[DFT (r2SCAN)] Al2Zr2Hf3Si2 in P21/c, monoclinic: density ρ = 8.04 g cm⁻³, atomization energy per atom = 5.88 eV per atom, Fermi-level density of states = 0.701 per eV per atom